Relaxed structures from a DFT study of Sr on Al's site in InAl7N8 (Cm)

They can include metastable forms and reference structures, such as a clean host or a free molecule. Learned potentials proposed many of the starting structures, and made any amorphous part.

A periodic cell (Al27In4N32Sr, charge +1, atomic moments summing to 1.5 μB), relaxed in r2SCAN:
64
Lattice="-5.0701 6.3149 5.4776 5.0701 6.3149 -5.4776 -5.1002 6.3149 -5.4806" pbc="T T T"
Al -0.032 10.983 -8.172
N -0.749 9.418 -7.46
Al -2.62 9.454 -7.33
Al -2.539 12.547 -7.252
Al -2.803 15.85 -7.25
N -0.685 12.354 -7.132
N -2.948 6.325 -5.472
Al -0.035 6.306 -5.465
N -3.16 9.459 -5.459
In -0.042 9.517 -5.522
N 2.062 9.498 -5.495
In -5.104 12.623 -5.456
N -3.014 12.616 -5.43
Al -0.034 12.566 -5.405
Al -5.127 15.784 -5.393
N -3.202 15.789 -5.397
Al 2.363 7.884 -4.588
N -0.563 7.789 -4.492
Al -2.443 7.891 -4.528
Al -2.558 11.04 -4.508
Al -2.555 14.197 -4.519
N -5.768 14.308 -4.459
N -5.749 10.884 -4.444
N -0.696 11.13 -4.412
N -5.754 17.275 -4.445
Sr -5.212 8.003 -2.763
N -3.183 4.727 -2.712
N 1.885 4.726 -2.728
Al -0.001 4.758 -2.744
N -2.857 7.916 -2.714
Al -0.033 7.869 -2.708
N 1.978 7.878 -2.7
N -3.192 11.016 -2.695
Al -0.023 11.074 -2.716
Al -5.076 11.166 -2.734
Al -5.088 14.229 -2.736
N -3.182 14.22 -2.711
N -0.734 12.63 -1.981
N -0.595 3.173 -1.883
N -0.65 6.283 -1.936
Al -2.513 3.164 -1.842
Al -2.538 6.306 -1.822
Al -2.408 9.474 -1.813
N -0.488 9.492 -1.772
Al -7.591 12.65 -1.841
Al -2.609 12.628 -1.825
N -5.677 12.682 -1.821
N -6.004 9.9 -1.725
Al 0.017 3.231 -0.094
N -3.137 6.303 0.029
N -2.936 9.468 0.004
N -3.182 12.591 0.007
In -5.028 9.485 0.085
N -0.846 1.705 0.549
Al -2.543 4.728 0.958
N -5.743 7.767 0.985
Al -2.538 7.879 0.955
Al -7.621 11.055 0.97
Al -2.527 11.052 0.961
N -5.75 11.186 1.014
Al -5.099 7.871 2.737
N -3.207 4.795 2.753
N -3.195 7.873 2.755
In -5.01 6.246 5.413

A periodic cell (Al27In4N32Sr, charge +3, atomic moments summing to 1.4 μB), relaxed in r2SCAN with forces of up to 0.56 eV/Å left:
64
Lattice="-5.0701 6.3149 5.4776 5.0701 6.3149 -5.4776 -5.1002 6.3149 -5.4806" pbc="T T T"
Al 0.011 10.88 -8.381
N -0.911 12.371 -7.629
N -0.728 9.461 -7.513
Al -2.582 9.482 -7.408
Al -2.783 12.614 -7.359
Al -2.693 15.864 -7.275
In -0.035 9.679 -5.606
N -2.9 6.375 -5.492
N 2.111 9.443 -5.453
N -3.073 9.505 -5.504
N -3.014 12.658 -5.504
N -3.208 15.821 -5.439
N -0.39 7.832 -4.561
Al -2.352 7.928 -4.567
Al 1.707 7.86 -4.562
N -5.789 17.276 -4.572
N -5.685 10.832 -4.483
Al -2.526 11.14 -4.514
Al -2.552 14.239 -4.539
N -5.739 14.366 -4.464
N -0.666 11.233 -4.445
Sr -5.357 8.159 -3.429
N 1.824 4.725 -2.776
Al -0.063 4.788 -2.838
N -2.888 7.955 -2.81
Al -5.059 14.232 -2.75
N -3.203 4.74 -2.726
Al -0.159 7.914 -2.671
N 1.842 7.921 -2.709
Al -5.073 11.114 -2.712
N -3.175 11.073 -2.733
Al -0.023 11.071 -2.73
N -3.171 14.256 -2.721
N -0.704 6.288 -1.954
N -0.725 12.691 -1.974
N -0.6 3.216 -1.862
Al -2.488 9.499 -1.854
N -5.935 9.719 -1.911
Al -7.563 12.666 -1.903
N -5.672 12.689 -1.891
Al -2.513 3.17 -1.821
Al -2.629 6.364 -1.834
N -0.568 9.531 -1.814
Al -2.616 12.666 -1.843
N -5.134 6.703 -1.435
Al 0.255 3.609 -0.323
In -5.068 9.43 -0.087
Al -5.158 12.552 -0.086
In -0.051 6.371 0.024
N -2.966 9.467 -0.031
Al -0.019 9.458 -0.008
N -3.204 12.592 -0.028
N -3.006 6.302 0.109
Al -4.888 6.406 0.375
Al -7.597 11.05 0.946
Al -2.583 11.051 0.896
N -5.76 11.155 0.939
Al -2.485 4.688 0.983
Al -2.497 7.941 0.953
N -5.751 7.853 1.078
N -3.211 4.804 2.75
N -3.179 7.904 2.744
Al -5.077 7.953 2.774
In -4.911 6.14 5.301

A periodic cell (Al27In4N32Sr, atomic moments summing to 0.7 μB), relaxed in r2SCAN with forces of up to 0.22 eV/Å left:
64
Lattice="-5.0701 6.3149 5.4776 5.0701 6.3149 -5.4776 -5.1002 6.3149 -5.4806" pbc="T T T"
Al -0.031 10.959 -8.192
N -0.755 9.412 -7.467
Al -2.628 9.459 -7.336
Al -2.574 12.55 -7.264
Al -2.743 15.864 -7.27
N -0.722 12.269 -7.093
N -2.956 6.331 -5.487
Al -0.032 6.323 -5.479
N -3.165 9.469 -5.475
In -0.041 9.516 -5.526
N 2.046 9.52 -5.509
In -5.109 12.634 -5.463
N -3.018 12.623 -5.434
Al -0.036 12.558 -5.385
Al -5.12 15.8 -5.415
N -3.196 15.799 -5.411
Al 2.445 7.905 -4.614
N -0.574 7.797 -4.502
Al -2.453 7.899 -4.542
N -5.754 10.913 -4.464
Al -2.568 11.039 -4.514
Al -2.554 14.209 -4.532
N -5.768 14.326 -4.475
N -5.751 17.284 -4.461
N -0.707 11.122 -4.41
Al -0.006 4.762 -2.757
N -3.185 4.739 -2.722
N 1.881 4.726 -2.745
Sr -5.199 7.917 -2.685
N -2.832 7.923 -2.725
Al -0.017 7.884 -2.727
N 1.975 7.881 -2.713
N -3.196 11.026 -2.704
Al -5.101 11.146 -2.728
Al -0.021 11.081 -2.718
Al -5.087 14.23 -2.75
N -3.179 14.234 -2.724
N -0.731 12.634 -1.994
N -0.59 3.189 -1.9
N -0.637 6.297 -1.948
Al -2.502 3.172 -1.842
Al -2.52 6.315 -1.836
Al -2.412 9.485 -1.826
N -0.494 9.501 -1.783
N -5.989 9.876 -1.767
Al -2.605 12.636 -1.835
Al -7.589 12.652 -1.85
N -5.674 12.702 -1.837
Al -0.019 3.192 -0.074
N -3.144 6.316 0.012
In -5.048 9.507 0.043
N -2.945 9.48 -0.008
N -3.179 12.604 -0.005
N -0.806 1.719 0.626
Al -2.546 4.732 0.946
Al -2.54 7.896 0.941
Al -2.529 11.065 0.943
N -5.74 7.777 0.97
Al -7.618 11.069 0.952
N -5.748 11.2 1.004
N -3.211 4.806 2.735
Al -5.105 7.883 2.73
N -3.197 7.88 2.739
In -5.033 6.307 5.422

A periodic cell (Al27In4N32Sr, charge +2, atomic moments summing to 2 μB), relaxed in r2SCAN with forces of up to 0.60 eV/Å left:
64
Lattice="-5.0701 6.3149 5.4776 5.0701 6.3149 -5.4776 -5.1002 6.3149 -5.4806" pbc="T T T"
Al 0.009 10.882 -8.425
N -0.931 12.329 -7.613
N -0.732 9.469 -7.541
Al -2.595 9.493 -7.412
Al -2.801 12.612 -7.364
Al -2.702 15.885 -7.267
In -0.047 9.67 -5.622
N -2.92 6.367 -5.512
N -3.061 9.507 -5.518
N 2.096 9.453 -5.484
N -3.01 12.654 -5.509
N -3.206 15.814 -5.437
N -0.393 7.835 -4.569
Al -2.364 7.914 -4.588
Al 1.749 7.865 -4.58
Al -2.552 14.235 -4.555
N -5.759 17.33 -4.622
N -5.683 10.786 -4.477
Al -2.534 11.12 -4.534
N -5.721 14.365 -4.497
N -0.668 11.208 -4.432
Sr -5.288 8.167 -3.215
N 1.831 4.731 -2.803
Al -0.056 4.784 -2.819
N -2.838 7.948 -2.8
Al -5.063 14.241 -2.774
N -3.205 4.745 -2.739
Al -0.161 7.913 -2.685
N 1.861 7.928 -2.719
Al -5.087 11.133 -2.708
N -3.184 11.061 -2.741
Al -0.02 11.082 -2.704
N -3.174 14.252 -2.737
N -0.725 12.672 -2.002
N -0.606 3.217 -1.893
N -0.683 6.29 -1.947
Al -2.461 9.504 -1.853
Al -7.585 12.662 -1.895
N -5.681 12.715 -1.904
Al -2.606 12.66 -1.864
Al -2.514 3.172 -1.848
Al -2.605 6.35 -1.832
N -0.553 9.525 -1.822
N -5.962 9.811 -1.828
N -5.126 6.584 -1.394
Al 0.174 3.356 -0.252
In 0.046 0.118 -0.094
Al -5.169 12.562 -0.092
N -3.217 12.59 -0.05
In -0.044 6.313 0.032
In -5.057 9.467 -0.037
N -2.95 9.471 -0.033
Al -0.009 9.495 -0.021
N -2.987 6.298 0.114
Al -4.874 6.378 0.41
Al -2.479 7.941 0.949
Al -7.619 11.071 0.916
Al -2.551 11.067 0.88
Al -2.478 4.672 0.978
N -5.771 11.183 0.962
N -5.745 7.846 1.057
N -3.212 4.804 2.729
N -3.186 7.908 2.732
Al -5.092 7.941 2.763

A periodic cell (Al55In8N64Sr, charge -1), relaxed in r2SCAN:
128
Lattice="-10.1702 -6.3149 -0.003 10.1702 -6.3149 0.003 0.0301 -6.3149 10.9582" pbc="T T T"
In -5.049 -9.487 -0.001
Al -0.027 -9.481 0.041
N 1.919 -9.479 0.018
In -10.151 -6.316 0.007
N -8.035 -6.315 0.004
Al -5.08 -6.315 0.027
N -3.138 -6.315 0.021
Al 5.047 -6.315 0.041
N 7.011 -6.315 0.032
N 1.919 -3.151 0.019
In -5.049 -3.143 -0.001
Al -0.027 -3.15 0.041
Al -2.55 -10.987 0.911
Al 2.589 -11.042 0.938
Al 7.62 -7.958 0.914
Al -7.581 -7.903 0.935
Al 2.516 -7.894 0.942
Al 2.516 -4.738 0.942
N -0.658 -10.948 1.036
N -0.66 -8.013 1.024
Al -2.545 -7.889 0.96
N -5.709 -7.784 0.996
N 4.372 -7.782 0.981
N -5.71 -4.845 0.996
N 4.371 -4.849 0.981
Al -2.545 -4.74 0.96
N -0.659 -4.617 1.024
N -0.658 -1.682 1.036
N -3.327 -10.741 2.557
N 6.844 -8.205 2.56
Al 0.109 -11.004 2.747
N 1.988 -10.973 2.723
N -8.182 -7.973 2.72
Al -10.062 -7.942 2.745
Al 5.04 -7.939 2.713
Al 5.039 -4.692 2.714
Al 5.058 -11.083 2.765
Al -5.112 -7.862 2.763
Al -0.005 -7.911 2.765
N 1.911 -7.903 2.769
N -3.186 -7.814 2.765
N -3.187 -4.817 2.765
Al -0.005 -4.719 2.765
N 1.912 -4.728 2.769
N -0.708 -9.486 3.517
N -5.852 -6.315 3.516
N 4.428 -6.316 3.499
N -0.708 -3.144 3.518
Sr -2.428 -12.63 3.599
Al 7.548 -9.54 3.615
Al -2.622 -9.406 3.611
Al 2.517 -6.316 3.647
N -0.047 -12.63 3.695
Al 2.367 -12.63 3.657
Al -7.563 -9.482 3.664
N -5.677 -9.454 3.689
Al 2.607 -9.463 3.667
N 4.493 -9.491 3.692
Al -2.493 -6.315 3.665
N -0.568 -6.315 3.673
In 0.011 -15.782 5.477
N -8.047 -9.467 5.491
Al -5.079 -9.479 5.516
N -3.124 -9.475 5.501
In 0.011 -9.478 5.477
N 2.124 -9.477 5.494
Al 5.091 -9.465 5.519
N 7.046 -9.469 5.505
In -5.09 -6.314 5.454
N -2.962 -6.315 5.492
Al 0.002 -6.314 5.516
N 1.956 -6.315 5.503
In 5.088 -6.315 5.495
Al 0.119 -12.63 5.569
N 2.04 -12.63 5.585
N -3.049 -12.63 5.82
Al 7.647 -11.056 6.435
Al -7.607 -11.043 6.436
Al -2.523 -7.888 6.432
Al 2.563 -7.901 6.439
Al -2.52 -14.215 6.506
Al 2.602 -14.222 6.458
N -0.624 -14.091 6.501
N -0.625 -11.169 6.501
Al -2.52 -11.044 6.505
Al 2.602 -11.037 6.458
N -5.743 -10.925 6.502
N 4.474 -10.93 6.505
N -5.696 -8.014 6.502
N 4.427 -8.019 6.506
N -0.639 -7.777 6.496
N -0.639 -4.853 6.497
Al 0.024 -14.193 8.241
N -8.243 -11.073 8.244
Al 0.024 -11.066 8.241
Al -5.068 -11.026 8.236
Al 5.106 -11.031 8.245
N 7.021 -11.038 8.247
Al -5.065 -7.913 8.242
N -3.149 -7.907 8.244
Al 0.016 -7.872 8.238
N 1.928 -7.872 8.247
Al 5.101 -7.918 8.239
Al 0.016 -4.758 8.238
N -3.16 -14.255 8.291
N 1.935 -14.196 8.255
N 1.935 -11.064 8.255
N -3.16 -11.004 8.29
N -0.69 -12.629 8.994
N -5.776 -9.471 9.007
N 4.394 -9.473 9.011
N -0.685 -6.315 9.011
Al -2.459 -15.79 9.121
N -0.54 -15.793 9.142
Al 2.51 -15.79 9.137
Al -7.547 -12.63 9.13
N -5.627 -12.629 9.137
Al -2.583 -12.63 9.127
Al 2.611 -12.63 9.138
N 4.532 -12.629 9.143
Al 7.595 -12.63 9.139
Al -2.458 -9.47 9.121
N -0.539 -9.466 9.142
Al 2.51 -9.47 9.138
N -2.914 -15.751 10.912
N -2.914 -9.509 10.912
In 0.007 -12.63 10.957
N 2.112 -12.63 10.957

A periodic cell (Al55In8N64Sr, charge +1, atomic moments summing to 1.5 μB), relaxed in r2SCAN:
128
Lattice="-10.1702 -6.3149 -0.003 10.1702 -6.3149 0.003 0.0301 -6.3149 10.9582" pbc="T T T"
Al -0.032 -9.473 0.031
N 1.912 -9.48 0.024
N -8.044 -6.315 0.005
Al -5.093 -6.315 0.033
N -3.149 -6.315 0.027
Al 5.042 -6.315 0.037
N 7.006 -6.316 0.03
Al -0.031 -3.156 0.031
N 1.913 -3.149 0.025
Al -2.556 -11.007 0.918
Al 2.577 -11.048 0.932
Al -7.592 -7.896 0.929
Al 2.518 -7.893 0.939
Al 7.614 -7.938 0.915
Al 2.519 -4.737 0.94
N -0.663 -10.947 1.023
N -0.66 -8.011 1.02
Al -2.542 -7.889 0.956
N -5.724 -7.784 1.006
N 4.376 -7.78 0.987
N -5.725 -4.846 1.005
N 4.378 -4.849 0.989
Al -2.542 -4.742 0.954
N -0.66 -4.617 1.02
N -0.665 -1.682 1.024
N -3.296 -10.805 2.601
N 6.866 -8.152 2.596
Al 0.092 -10.953 2.711
N 1.968 -11.015 2.749
N -8.203 -7.929 2.746
Al 5.035 -7.937 2.712
Al 5.043 -4.695 2.713
Al 0.093 -1.675 2.71
Al -5.089 -7.868 2.755
Al -0.005 -7.902 2.758
N 1.911 -7.911 2.767
N -3.175 -7.826 2.762
Al -5.091 -4.763 2.754
N -3.176 -4.805 2.761
Al -0.005 -4.727 2.757
N 1.912 -4.718 2.768
N -0.707 -9.48 3.522
N -5.791 -6.316 3.523
N 4.429 -6.316 3.502
N -0.708 -3.148 3.522
Al 7.557 -9.541 3.619
Al -2.613 -9.408 3.615
Al 2.5 -6.315 3.64
Sr -2.458 -12.641 3.746
N -0.101 -12.628 3.694
Al 2.502 -12.629 3.654
Al -7.564 -9.482 3.667
N -5.673 -9.452 3.68
Al 2.604 -9.462 3.67
N 4.495 -9.494 3.683
Al -2.483 -6.316 3.661
N -0.562 -6.314 3.672
N 2.031 -12.629 5.544
N -8.044 -9.465 5.49
Al -5.085 -9.468 5.512
N -3.125 -9.478 5.502
In 0.02 -9.467 5.476
N 2.126 -9.479 5.493
Al 5.083 -9.475 5.514
N 7.044 -9.465 5.503
In -5.061 -6.314 5.472
N -2.948 -6.314 5.487
Al 0.006 -6.314 5.515
N 1.967 -6.314 5.503
In 4.981 -6.314 5.5
In 0.021 -3.162 5.476
Al 0.141 -12.629 5.623
N -3.132 -12.63 5.979
Al 7.655 -11.066 6.44
Al -7.622 -11.037 6.446
Al -2.515 -7.878 6.437
Al 2.548 -7.906 6.448
Al 2.604 -14.229 6.458
N -0.648 -14.087 6.482
N -0.648 -11.171 6.483
Al 2.603 -11.029 6.458
N -5.743 -10.911 6.508
N 4.469 -10.934 6.502
N -5.701 -8.009 6.499
N 4.427 -8.031 6.511
N -0.635 -7.777 6.494
N -0.635 -4.85 6.494
Al -2.518 -14.295 6.554
Al -2.519 -10.964 6.553
Al 0.013 -14.193 8.245
N 1.921 -14.192 8.243
Al 5.099 -14.224 8.246
N -8.25 -11.07 8.246
Al 0.012 -11.065 8.245
N 1.92 -11.067 8.242
Al 5.099 -11.034 8.246
N 7.015 -11.037 8.243
N -3.155 -7.907 8.24
Al 0.011 -7.87 8.239
N 1.921 -7.874 8.249
Al 0.01 -4.758 8.239
N -3.177 -14.253 8.305
Al -5.092 -11.024 8.252
N -3.177 -11.006 8.305
Al 5.078 -7.92 8.255
N -0.703 -12.629 8.988
N -5.788 -9.464 9.007
N 4.382 -9.48 9.01
N -0.693 -6.314 9.007
Al -2.468 -15.807 9.14
N -0.553 -15.789 9.136
Al 2.498 -15.787 9.138
Al -7.56 -12.629 9.131
N -5.639 -12.629 9.141
Al -2.59 -12.629 9.148
Al 2.606 -12.629 9.136
N 4.526 -12.629 9.141
Al 7.588 -12.629 9.139
Al -2.468 -9.452 9.139
N -0.553 -9.468 9.136
Al 2.498 -9.472 9.139
N -2.929 -15.76 10.93
N -2.929 -9.501 10.929
In -10.126 -12.63 10.952
In 0.01 -12.629 10.951
N 2.113 -12.63 10.955
In -5.037 -9.461 10.954
In 5.134 -9.484 10.958

A periodic cell (Al55In8N64Sr, atomic moments summing to 0.8 μB), relaxed in r2SCAN:
128
Lattice="-10.1702 -6.3149 -0.003 10.1702 -6.3149 0.003 0.0301 -6.3149 10.9582" pbc="T T T"
In -5.057 -9.486 0.002
Al -0.024 -9.477 0.04
N 1.92 -9.476 0.019
In -10.152 -6.316 0.003
N -8.037 -6.315 0.005
Al -5.09 -6.314 0.035
N -3.145 -6.314 0.03
Al 5.05 -6.315 0.039
N 7.011 -6.315 0.028
Al -0.024 -3.152 0.04
N 1.92 -3.154 0.019
In -5.057 -3.144 0.002
Al -2.54 -11.005 0.917
Al 2.58 -11.043 0.941
Al -7.59 -7.901 0.939
Al 2.52 -7.893 0.94
Al 7.63 -7.939 0.924
Al 2.519 -4.738 0.94
N -0.654 -10.945 1.025
N -0.658 -8.01 1.021
Al -2.542 -7.889 0.961
N -5.717 -7.785 1
N 4.378 -7.779 0.987
N 4.377 -4.851 0.986
N -5.717 -4.844 1
Al -2.542 -4.739 0.962
N -0.658 -4.62 1.021
N -0.654 -1.685 1.026
N -3.303 -10.779 2.579
N 6.871 -8.16 2.588
Al 0.084 -11.016 2.745
N 1.973 -10.986 2.731
N -8.198 -7.959 2.727
Al -10.088 -7.929 2.743
Al 5.046 -7.942 2.711
Al 5.042 -4.687 2.711
Al -5.108 -7.861 2.76
Al -0.001 -7.91 2.76
N 1.917 -7.904 2.767
N -3.184 -7.82 2.766
Al -5.108 -4.768 2.76
N -3.184 -4.808 2.766
Al 0 -4.72 2.76
N 1.918 -4.726 2.767
N -0.705 -9.482 3.515
N -5.838 -6.315 3.517
N 4.442 -6.315 3.506
N -0.704 -3.148 3.515
Al 7.563 -9.537 3.613
Al -2.607 -9.404 3.61
Al 2.508 -6.315 3.639
N -0.142 -12.63 3.695
Al 2.398 -12.63 3.65
Al -7.567 -9.476 3.658
N -5.673 -9.455 3.685
Al 2.604 -9.469 3.661
N 4.498 -9.489 3.687
Al -2.485 -6.314 3.661
N -0.561 -6.315 3.671
Sr -2.521 -12.622 3.77
N -8.042 -9.463 5.489
Al -5.086 -9.469 5.513
N -3.125 -9.483 5.502
In 0.018 -9.477 5.469
N 2.127 -9.482 5.492
Al 5.085 -9.475 5.515
N 7.045 -9.464 5.506
In -5.082 -6.314 5.455
N -2.957 -6.316 5.488
Al 0.007 -6.315 5.512
N 1.971 -6.315 5.504
In 4.979 -6.315 5.512
In 0.019 -3.154 5.469
Al 0.125 -12.631 5.554
N 2.032 -12.63 5.569
N -3.137 -12.632 6.014
Al 7.654 -11.066 6.436
Al -7.622 -11.032 6.444
Al -2.516 -7.88 6.434
Al 2.548 -7.912 6.447
Al 2.602 -14.218 6.455
N -0.642 -14.086 6.487
N -0.643 -11.175 6.487
Al 2.602 -11.041 6.455
N -5.745 -10.91 6.513
N 4.473 -10.933 6.504
N -5.696 -8.01 6.501
N 4.425 -8.035 6.516
N -0.633 -7.78 6.492
N -0.633 -4.851 6.493
Al -2.507 -14.294 6.558
Al -2.508 -10.969 6.559
Al 0.021 -14.19 8.239
N 1.929 -14.193 8.247
N -8.245 -11.07 8.247
Al 0.02 -11.07 8.239
N 1.928 -11.066 8.247
Al 5.104 -11.034 8.245
N 7.021 -11.036 8.244
Al -5.067 -7.91 8.243
N -3.149 -7.909 8.242
Al 0.014 -7.872 8.238
N 1.925 -7.875 8.25
Al 0.014 -4.757 8.238
N -3.174 -14.255 8.311
Al -5.086 -11.022 8.254
N -3.173 -11.004 8.312
Al 5.083 -7.922 8.257
N -0.698 -12.63 8.992
N -5.782 -9.464 9.011
N 4.388 -9.481 9.014
N -0.687 -6.315 9.007
Al -2.458 -15.806 9.141
N -0.544 -15.788 9.137
Al 2.504 -15.785 9.14
Al -7.557 -12.63 9.134
N -5.634 -12.63 9.14
Al 2.61 -12.63 9.135
N 4.531 -12.629 9.142
Al 7.595 -12.63 9.139
Al -2.458 -9.454 9.142
N -0.544 -9.471 9.137
Al 2.503 -9.475 9.14
Al -2.584 -12.63 9.151
N -2.921 -15.757 10.927
N -2.921 -9.501 10.929
In 0.013 -12.63 10.954
N 2.117 -12.63 10.954

A periodic cell (Al27In4N32Sr, charge +2, net moment 3 μB), relaxed in HSE06:
64
Lattice="-5.0701 6.3149 5.4776 5.0701 6.3149 -5.4776 -5.1002 6.3149 -5.4806" pbc="T T T"
Al 0.042 10.938 -8.26
N -0.748 9.476 -7.444
Al -2.647 9.416 -7.347
N -0.18 12.626 -7.271
Sr -2.552 12.712 -7.271
Al -5.12 9.464 -5.458
N -3.174 9.475 -5.465
In -0.017 9.48 -5.509
N 2.082 9.517 -5.498
N -3.172 15.768 -5.46
Al -0.038 6.305 -5.449
N 1.917 6.309 -5.437
N -3.152 12.628 -4.998
Al 2.551 7.934 -4.662
Al -2.556 7.876 -4.586
N -0.698 7.79 -4.525
N -5.758 7.984 -4.463
N -0.678 11.16 -4.482
N -5.751 14.335 -4.454
N -5.753 17.257 -4.476
N -5.758 10.902 -4.449
Al -2.547 10.947 -4.41
Al -2.539 14.3 -4.392
N 1.797 4.508 -2.866
N 1.731 8.268 -2.947
Al -0.041 4.68 -2.777
Al -0.166 7.936 -2.776
Al -4.996 7.993 -2.778
N -3.138 4.717 -2.738
N -3.115 7.912 -2.749
Al -5.114 11.03 -2.708
N -3.211 10.999 -2.654
Al -0.039 11.081 -2.717
Al -5.117 14.216 -2.707
N -3.21 14.253 -2.644
N -0.629 6.31 -1.981
N -5.812 9.442 -1.95
N -0.746 12.629 -1.962
N -0.607 3.133 -1.805
Al -2.494 3.173 -1.812
Al -2.572 6.309 -1.85
Al -2.501 9.463 -1.805
N -0.606 9.497 -1.815
Al -7.677 9.604 -1.804
Al -7.588 12.638 -1.831
N -5.671 12.619 -1.821
Al -2.626 12.622 -1.816
N -3.066 6.31 0.031
In -0.13 6.303 0.028
N -2.968 9.426 -0.025
In -5.058 9.466 -0.002
Al -0.032 9.468 0.027
N -8.079 12.62 -0.018
In -0.004 12.618 -0.022
Al -4.973 6.313 0.15
Al -2.544 10.99 0.918
Al -7.619 11.067 0.918
Al -2.525 4.715 0.972
N -5.744 7.779 1
Al -2.524 7.914 0.978
N -5.767 11.149 0.971
N -3.195 4.792 2.754
N -3.188 7.823 2.757
Al -5.096 7.867 2.768

A periodic cell (Al27In4N32Sr, charge +1), relaxed in HSE06 with forces of up to 0.13 eV/Å left:
64
Lattice="-5.0701 6.3149 5.4776 5.0701 6.3149 -5.4776 -5.1002 6.3149 -5.4806" pbc="T T T"
Al 0.033 11.018 -8.214
Al -2.638 9.431 -7.352
N -0.74 9.483 -7.45
N -0.221 12.628 -7.267
Sr -2.58 12.733 -7.256
Al -0.033 6.304 -5.456
N -3.168 9.482 -5.469
In -0.016 9.486 -5.514
N 2.087 9.521 -5.502
N -3.167 15.759 -5.467
N 1.922 6.31 -5.434
Al -5.114 9.459 -5.448
Al -5.128 15.789 -5.442
N -3.17 12.626 -4.98
Al 2.561 7.938 -4.665
Al -2.556 7.882 -4.581
N -0.695 7.789 -4.537
N -5.751 7.984 -4.455
N -0.671 11.165 -4.479
N -5.75 14.339 -4.451
N -5.747 17.257 -4.465
N -5.756 10.899 -4.446
Al -2.537 10.947 -4.409
Al -2.53 14.298 -4.391
N 1.717 8.274 -2.96
N 1.786 4.506 -2.872
N -3.125 4.686 -2.756
Al -0.053 4.679 -2.78
N -3.101 7.935 -2.762
Al -0.19 7.934 -2.779
Al -5.005 7.914 -2.735
Al -5.106 11.017 -2.71
N -3.203 11.006 -2.651
Al -0.03 11.085 -2.722
Al -5.11 14.229 -2.71
N -3.201 14.245 -2.642
N -0.652 6.307 -1.993
N -5.806 9.436 -1.957
N -0.739 12.628 -1.959
N -0.599 3.123 -1.8
Al -2.488 3.175 -1.821
Al -2.666 6.304 -1.848
Al -2.498 9.461 -1.811
N -0.6 9.501 -1.811
Al -7.668 9.598 -1.808
Al -7.581 12.639 -1.828
N -5.664 12.619 -1.828
Al -2.617 12.622 -1.812
In -0.164 6.303 0.017
N -2.962 9.423 -0.027
In -5.055 9.458 -0.007
N -8.075 12.619 -0.015
In -0.005 12.615 -0.015
Al -4.986 6.312 0.064
N -3.051 6.311 0.057
Al -2.536 10.985 0.927
Al -7.616 11.058 0.924
Al -2.525 4.724 0.975
N -5.738 7.773 1.002
Al -2.524 7.906 0.982
N -5.762 11.148 0.957
N -3.185 4.791 2.762
N -3.177 7.827 2.767
Al -5.085 7.861 2.762

A periodic cell (Al27In4N32Sr, charge -1), relaxed in HSE06:
64
Lattice="-5.0701 6.3149 5.4776 5.0701 6.3149 -5.4776 -5.1002 6.3149 -5.4806" pbc="T T T"
Al 0.074 11.008 -8.212
N -0.747 9.501 -7.435
Sr -2.48 12.63 -7.351
Al -2.658 9.42 -7.343
N -0.098 12.63 -7.267
Al -2.658 15.84 -7.343
N -3.022 6.315 -5.478
In 5.043 6.315 -5.479
N -3.177 9.487 -5.465
In -0.005 9.488 -5.486
N 2.095 9.539 -5.516
N -3.177 15.773 -5.465
Al -0.031 6.315 -5.447
N 1.919 6.315 -5.435
Al -5.126 9.472 -5.438
Al -5.126 15.788 -5.438
N -3.108 12.63 -5.123
Al -2.551 7.9 -4.571
Al 2.505 7.974 -4.569
N -0.701 7.789 -4.529
N -0.665 11.165 -4.458
N -5.765 7.997 -4.446
N -5.756 10.921 -4.447
Al -2.569 11.046 -4.44
Al -2.569 14.214 -4.44
N -5.756 14.339 -4.447
N -5.765 17.263 -4.446
N 1.729 4.431 -2.918
N 1.729 8.199 -2.918
N -3.107 4.672 -2.77
Al -0.086 4.699 -2.77
Al -0.086 7.932 -2.77
N -3.107 7.959 -2.77
Al -4.997 7.937 -2.734
Al -5.108 11.023 -2.71
Al -0.017 11.076 -2.711
Al -5.108 14.237 -2.71
N -3.203 11.006 -2.641
N -3.203 14.254 -2.641
N -0.71 6.315 -1.983
N -5.817 9.445 -1.957
N -0.739 12.63 -1.953
N -0.605 3.122 -1.792
Al -2.488 3.162 -1.823
Al -2.709 6.315 -1.835
Al -2.489 9.468 -1.823
N -0.605 9.508 -1.792
Al -7.587 12.63 -1.815
N -5.666 12.63 -1.818
Al -2.628 12.63 -1.816
In -0.046 6.315 0.003
N -2.975 9.407 -0.039
In -5.075 9.457 -0.008
Al -4.991 6.315 0.086
N -3.063 6.315 0.086
Al -7.621 11.046 0.907
Al -2.565 10.972 0.909
N -5.771 11.156 0.949
Al -2.518 4.735 0.983
N -5.735 7.78 1.02
Al -2.518 7.896 0.983
N -3.176 4.812 2.779
N -3.176 7.818 2.779
Al -5.087 7.869 2.767
